Task: estimate the ωB97M-V/SMD//B3LYP-D4 result for the second transition state in the aqueous cleavage of the Si-O bond of Si(OH)F2-OH by HF with H3O⁺ (3 further explicit waters, etchant at 1 mol/L, its parts already together, associative path; at this point: H transfer).
Answer: Si-O Wiberg bond order (bond to the leaving group) 0.63, intrinsic atomic orbital charge on the central Si 2.03 e and intrinsic atomic orbital charge on the leaving O -0.81 e

Q: What does ωB97M-V/SMD//B3LYP-D4 give for the second intermediate in the aqueous cleavage of the Si-O bond of Si(OH)3-OH by NH2OH (by its O) (3 further explicit waters, etchant at 1 mol/L, associative path; at this point: adduct)?
A: The Si-O Wiberg bond order (bond to the leaving group) is 0.38, the intrinsic atomic orbital charge on the central Si is 1.88 e and the intrinsic atomic orbital charge on the leaving O is -0.70 e.

Q: What does ωB97M-V/SMD//B3LYP-D4 give for the second transition state in the aqueous cleavage of the Si-O bond of Si(CH3)3-OSi(OH)3 (a cluster model of a silylated oxide or low-k film) by water (helped by ethylenediamine) (3 further explicit waters, etchant at 1 mol/L, associative path; at this point: Si-O breaks)?
A: The Si-O Wiberg bond order (bond to the leaving group) is 0.21, the intrinsic atomic orbital charge on the central Si is 1.52 e and the intrinsic atomic orbital charge on the leaving O is -1.06 e.

Q: What does ωB97M-V/SMD//B3LYP-D4 give for the second intermediate in the aqueous cleavage of the Si-O bond of SiF3-OSi(OH)3 (a cluster model of SiO2) by NH2OH (by its O) (3 further explicit waters, etchant at 1 mol/L, associative path; at this point: adduct)?
A: The Si-O Wiberg bond order (bond to the leaving group) is 0.57, the intrinsic atomic orbital charge on the central Si is 1.94 e and the intrinsic atomic orbital charge on the leaving O is -1.04 e.

Q: What does ωB97M-V/SMD//B3LYP-D4 give for aqueous SiH-O at a corner of the cage Si4O6, whose other corners bear H (pre-attack state, target bond denoted by the dash)?
A: The Si-O Wiberg bond order (bond to the leaving group) is 0.71, the intrinsic atomic orbital charge on the central Si is 1.65 e, the intrinsic atomic orbital charge on the leaving O is -1.01 e, the HOMO energy is -12.012 eV and the LUMO energy (may be a diffuse state) is 0.923 eV.

Task: estimate the ωB97M-V/SMD//B3LYP-D4 result for the second intermediate in the aqueous cleavage of the Si-O bond of SiF3-OB(OH)2 (a cluster model of borosilicate glass) by HF2⁻ (3 further explicit waters, etchant at 1 mol/L, associative path; at this point: adduct).
Answer: Si-O Wiberg bond order (bond to the leaving group) 0.55, intrinsic atomic orbital charge on the central Si 1.99 e and intrinsic atomic orbital charge on the leaving O -0.87 e

Task: estimate the ωB97M-V/SMD//B3LYP-D4 result for the intermediate in the aqueous cleavage of the Si-O bond of Si(CH3)2(CH2OC(O)(C(CH3)(=CH2)))-OCH3 by acid hydrolysis with H3O⁺ (3 further explicit waters, etchant at 1 mol/L, associative path; at this point: adduct).
Answer: Si-O Wiberg bond order (bond to the leaving group) 0.42, intrinsic atomic orbital charge on the central Si 1.48 e and intrinsic atomic orbital charge on the leaving O -0.56 e

Q: What does ωB97M-V/SMD//B3LYP-D4 give for the third transition state in the aqueous cleavage of the Si-O bond of Si(OH)F2-OSiH3 (a cluster model of SiO2) by water (helped by acetic acid) (3 further explicit waters, etchant at 1 mol/L, associative path; at this point: H transfer)?
A: The Si-O Wiberg bond order (bond to the leaving group) is 0.42, the intrinsic atomic orbital charge on the central Si is 1.97 e and the intrinsic atomic orbital charge on the leaving O is -0.89 e.

Task: estimate the ωB97M-V/SMD//B3LYP-D4 result for INT2 for Si–O bond cleavage in Si(OSiH3)2F-OSiH3 (SiO2 cluster model) by aqueous NH2O⁻ (3 further explicit waters, etchant at 1 mol/L, associative path; at this point: adduct).
Answer: Si-O Wiberg bond order (bond to the leaving group) 0.52, intrinsic atomic orbital charge on the central Si 1.82 e and intrinsic atomic orbital charge on the leaving O -1.02 e

Task: estimate the ωB97M-V/SMD//B3LYP-D4 result for the second transition state in the aqueous cleavage of the Si-O bond of Si(OH)3-OB(OH)3⁻ (a cluster model of borosilicate glass) by F⁻ (3 further explicit waters, etchant at 1 mol/L, associative path; at this point: H transfer) (remark: continuum solvation is poor at so high a charge).
Answer: Si-O Wiberg bond order (bond to the leaving group) 0.44, intrinsic atomic orbital charge on the central Si 1.90 e and intrinsic atomic orbital charge on the leaving O -0.81 e

Q: What does ωB97M-V/SMD//B3LYP-D4 give for the second transition state in the aqueous cleavage of the Si-O bond of SiF3-OSi(OH)F2 (a cluster model of SiO2) by acid hydrolysis with H3O⁺ (3 further explicit waters, etchant at 1 mol/L, associative path; at this point: Si-O breaks and 2 H transfers)?
A: The Si-O Wiberg bond order (bond to the leaving group) is 0.42, the intrinsic atomic orbital charge on the central Si is 2.05 e and the intrinsic atomic orbital charge on the leaving O is -0.92 e.

Q: What does ωB97M-V/SMD//B3LYP-D4 give for the intermediate in the aqueous cleavage of the Si-O bond of Si(CH3)-O at a corner of the cage Si4O6, whose other corners bear H (a cluster model of a low-k organosilicate) by F⁻ (3 further explicit waters, etchant at 1 mol/L, associative path; at this point: adduct)?
A: The Si-O Wiberg bond order (bond to the leaving group) is 0.66, the intrinsic atomic orbital charge on the central Si is 1.78 e, the intrinsic atomic orbital charge on the leaving O is -1.01 e and the Si-F Wiberg bond order (new bond) is 0.45.

Task: estimate the ωB97M-V/SMD//B3LYP-D4 result for the first transition state in the aqueous cleavage of the Si-O bond of Si(OH)3-OC2H5 (a cluster model of deposited SiO2) by HF2⁻ (3 further explicit waters, etchant at 1 mol/L, associative path; at this point: Si-F forms and H transfer).
Answer: Si-O Wiberg bond order (bond to the leaving group) 0.63, intrinsic atomic orbital charge on the central Si 1.90 e, intrinsic atomic orbital charge on the leaving O -0.75 e and Si-F Wiberg bond order (forming bond) 0.24

Q: What does ωB97M-V/SMD//B3LYP-D4 give for the first transition state in the aqueous cleavage of the Si-O bond of Si(NH2)2(OH)-OSiH3 (a cluster model of silicon oxynitride) by HF with H3O⁺ (3 further explicit waters, etchant at 1 mol/L, its parts already together, associative path; at this point: Si-F forms and 2 H transfers)?
A: The Si-O Wiberg bond order (bond to the leaving group) is 0.74, the intrinsic atomic orbital charge on the central Si is 1.86 e, the intrinsic atomic orbital charge on the leaving O is -1.01 e and the Si-F Wiberg bond order (forming bond) is 0.18.

Q: What does ωB97M-V/SMD//B3LYP-D4 give for the intermediate in the aqueous cleavage of the Si-O bond of Si(OH)3-OSiH3 (a cluster model of SiO2) by acid hydrolysis with H3O⁺ (no further explicit waters, etchant at 1 mol/L, associative path; at this point: adduct)?
A: The Si-O Wiberg bond order (bond to the leaving group) is 0.38, the intrinsic atomic orbital charge on the central Si is 1.92 e and the intrinsic atomic orbital charge on the leaving O is -0.80 e.

Q: What does ωB97M-V/SMD//B3LYP-D4 give for the fourth intermediate in the aqueous cleavage of the Si-O bond of Si(OSiH3)2F-OSiH3 (a cluster model of SiO2) by F⁻ with NH4⁺ (3 further explicit waters, etchant at 1 mol/L, its parts already together, associative path; at this point: adduct)?
A: The Si-O Wiberg bond order (bond to the leaving group) is 0.35, the intrinsic atomic orbital charge on the central Si is 1.88 e and the intrinsic atomic orbital charge on the leaving O is -0.83 e.

Task: estimate the ωB97M-V/SMD//B3LYP-D4 result for the third transition state in the aqueous cleavage of the Si-O bond of Si(OH)2F-OSiH3 (a cluster model of SiO2) by water (helped by HF) (3 further explicit waters, etchant at 1 mol/L, associative path; at this point: Si-O breaks).
Answer: Si-O Wiberg bond order (bond to the leaving group) 0.21, intrinsic atomic orbital charge on the central Si 1.96 e and intrinsic atomic orbital charge on the leaving O -0.88 e

Task: estimate the ωB97M-V/SMD//B3LYP-D4 result for the first activated complex in the rupture of the Si–O linkage of Si(OH)F2-OSiH3 (cluster representing SiO2) by H2O with the participation of NH3 in the aqueous phase (3 further explicit waters, etchant at 1 mol/L, associative path; at this point: Si-O forms and H transfer).
Answer: Si-O Wiberg bond order (bond to the leaving group) 0.72, intrinsic atomic orbital charge on the central Si 2.00 e, intrinsic atomic orbital charge on the leaving O -1.02 e and Si-O Wiberg bond order (forming bond) 0.22

Task: estimate the ωB97M-V/SMD//B3LYP-D4 result for the second transition state (TS2) in the mechanism by which H3PO4 cleaves the Si–O bond of Si(OSiH3)3-OSiH3 (a cluster representing SiO2) in water (3 further explicit waters, etchant at 1 mol/L, associative path; at this point: H transfer).
Answer: Si-O Wiberg bond order (bond to the leaving group) 0.41, intrinsic atomic orbital charge on the central Si 1.86 e and intrinsic atomic orbital charge on the leaving O -0.88 e

Task: estimate the ωB97M-V/SMD//B3LYP-D4 result for the transition state in the aqueous cleavage of the Si-O bond of Si(CH3)2(OH)-OSiH3 (a cluster model of a low-k organosilicate) by HF with H3O⁺ (3 further explicit waters, etchant at 1 mol/L, its parts already together, direct path with no adduct; at this point: Si-F forms, Si-O breaks and 3 H transfers).
Answer: Si-O Wiberg bond order (bond to the leaving group) 0.49, intrinsic atomic orbital charge on the central Si 1.69 e, intrinsic atomic orbital charge on the leaving O -0.95 e and Si-F Wiberg bond order (forming bond) 0.27

Q: What does ωB97M-V/SMD//B3LYP-D4 give for the third transition state in the aqueous cleavage of the Si-O bond of Si(OSiH3)F2-OSiH3 (a cluster model of SiO2) by water (helped by NH4⁺) (3 further explicit waters, etchant at 1 mol/L, associative path; at this point: H transfer)?
A: The Si-O Wiberg bond order (bond to the leaving group) is 0.68, the intrinsic atomic orbital charge on the central Si is 1.97 e and the intrinsic atomic orbital charge on the leaving O is -1.01 e.

Q: What does ωB97M-V/SMD//B3LYP-D4 give for the second intermediate in the aqueous cleavage of the Si-O bond of Si(OSiH3)2F-OSiH3 (a cluster model of SiO2) by water (3 further explicit waters, in pure water, associative path; at this point: adduct)?
A: The Si-O Wiberg bond order (bond to the leaving group) is 0.52, the intrinsic atomic orbital charge on the central Si is 1.90 e and the intrinsic atomic orbital charge on the leaving O is -0.98 e.

Task: estimate the ωB97M-V/SMD//B3LYP-D4 result for the first intermediate in the cleavage of the Si–O bond of the SiO2 cluster model Si(OSiH3)2(OH)-OSiH3 by NH3 in aqueous solution (3 further explicit waters, etchant at 1 mol/L, associative path; at this point: adduct).
Answer: Si-O Wiberg bond order (bond to the leaving group) 0.67, intrinsic atomic orbital charge on the central Si 1.84 e, intrinsic atomic orbital charge on the leaving O -1.02 e and Si-N Wiberg bond order (new bond) 0.41

Q: What does ωB97M-V/SMD//B3LYP-D4 give for the fourth transition state in the aqueous cleavage of the Si-O bond of Si(NH2)2(OH)-OSiH3 (a cluster model of silicon oxynitride) by water (3 further explicit waters, in pure water, associative path; at this point: Si-O breaks)?
A: The Si-O Wiberg bond order (bond to the leaving group) is 0.12, the intrinsic atomic orbital charge on the central Si is 1.83 e and the intrinsic atomic orbital charge on the leaving O is -1.04 e.

Q: What does ωB97M-V/SMD//B3LYP-D4 give for the third transition state in the aqueous cleavage of the Si-O bond of SiF3-OSO2OH (a cluster model of SiO2 in sulfuric acid) by water (helped by H3PO4) (3 further explicit waters, etchant at 1 mol/L, associative path; at this point: H transfer)?
A: The Si-O Wiberg bond order (bond to the leaving group) is 0.45, the intrinsic atomic orbital charge on the central Si is 1.95 e and the intrinsic atomic orbital charge on the leaving O is -0.93 e.

Q: What does ωB97M-V/SMD//B3LYP-D4 give for the second transition state in the aqueous cleavage of the Si-O bond of SiH2(OSiH3)-OSiH3 (a cluster model of hydrogen silsesquioxane) by HF2⁻ (3 further explicit waters, etchant at 1 mol/L, associative path; at this point: Si-O breaks and H transfer)?
A: The Si-O Wiberg bond order (bond to the leaving group) is 0.38, the intrinsic atomic orbital charge on the central Si is 1.37 e and the intrinsic atomic orbital charge on the leaving O is -0.92 e.

Q: What does ωB97M-V/SMD//B3LYP-D4 give for the first transition state in the aqueous cleavage of the Si-O bond of Si(OH)2F-OSi(OH)3 (a cluster model of SiO2) by OH⁻ with N(CH3)4⁺ (3 further explicit waters, etchant at 1 mol/L, its parts already together, associative path; at this point: Si-O forms and H transfer)?
A: The Si-O Wiberg bond order (bond to the leaving group) is 0.67, the intrinsic atomic orbital charge on the central Si is 1.91 e, the intrinsic atomic orbital charge on the leaving O is -1.03 e and the Si-O Wiberg bond order (forming bond) is 0.41.

Task: estimate the ωB97M-V/SMD//B3LYP-D4 result for the second TS in the Si-O bond-breaking reaction of the SiO2 model cluster Si(OSiH3)(OH)2-OSiH3 with OH⁻(aq) (3 further explicit waters, etchant at 1 mol/L, associative path; at this point: Si-O breaks).
Answer: Si-O Wiberg bond order (bond to the leaving group) 0.22, intrinsic atomic orbital charge on the central Si 1.89 e and intrinsic atomic orbital charge on the leaving O -1.06 e

Task: estimate the ωB97M-V/SMD//B3LYP-D4 result for the third intermediate in the aqueous cleavage of the Si-O bond of Si(OH)F2-OSiH3 (a cluster model of SiO2) by HF2⁻ (3 further explicit waters, etchant at 1 mol/L, associative path; at this point: adduct).
Answer: Si-O Wiberg bond order (bond to the leaving group) 0.36, intrinsic atomic orbital charge on the central Si 1.97 e and intrinsic atomic orbital charge on the leaving O -0.84 e

Task: estimate the ωB97M-V/SMD//B3LYP-D4 result for the first transition state in the aqueous cleavage of the Si-O bond of Si(OH)3-OH by HF2⁻ with NH4⁺ (3 further explicit waters, etchant at 1 mol/L, its parts already together, associative path; at this point: Si-F forms and H transfer).
Answer: Si-O Wiberg bond order (bond to the leaving group) 0.71, intrinsic atomic orbital charge on the central Si 1.92 e, intrinsic atomic orbital charge on the leaving O -0.90 e and Si-F Wiberg bond order (forming bond) 0.21

Q: What does ωB97M-V/SMD//B3LYP-D4 give for the first transition state in the aqueous cleavage of the Si-O bond of SiH(OH)2-OSiH3 (a cluster model of hydrogen silsesquioxane) by acid hydrolysis with H3O⁺ (3 further explicit waters, etchant at 1 mol/L, associative path; at this point: Si-O forms and H transfer)?
A: The Si-O Wiberg bond order (bond to the leaving group) is 0.46, the intrinsic atomic orbital charge on the central Si is 1.64 e, the intrinsic atomic orbital charge on the leaving O is -0.89 e and the Si-O Wiberg bond order (forming bond) is 0.36.

Task: estimate the ωB97M-V/SMD//B3LYP-D4 result for the intermediate in the aqueous cleavage of the Si-O bond of Si(CH3)2(CH2OC(O)(C(CH3)(=CH2)))-OCH2CH3 by acid hydrolysis with H3O⁺ (3 further explicit waters, etchant at 1 mol/L, associative path; at this point: adduct).
Answer: Si-O Wiberg bond order (bond to the leaving group) 0.42, intrinsic atomic orbital charge on the central Si 1.48 e and intrinsic atomic orbital charge on the leaving O -0.56 e